DFT results

We ran r²SCAN on Al substituting for Si at the coincidence interface of Si-terminated CoSi2(111) with N-terminated wurtzite AlN(000-1) (substituting for Si 2.4 Å from the interface plane, one solute atom per 1.10 nm², matched at 9:13 surface cells, rotated by 13.9°, AlN strained by 0.7% and 0.7%) (remark: not checked against measurements; an idealized interface, with no sites tried inside the AlN) and found that its E_seg relative to a substitutional site in bulk CoSi2 (negative if bound) is -0.47 eV.

When Ru_Si at the CoSi2(111) (Si-terminated)/TaN(0001) (WC-type, N-terminated) coincidence interface (solute on an Si site, 1.8 Å from the interface, 0.86 nm²/solute, 7:12 matched surface cells, rotated 10.9°, TaN strained by -2.2%/-2.2%) is calculated with r²SCAN (remark: not checked against measurements; an idealized interface, with no sites tried inside the TaN; a lower structure may exist; the clean interface may be only metastable), the E_seg relative to a substitutional site in bulk CoSi2 (negative if bound) is -0.59 eV.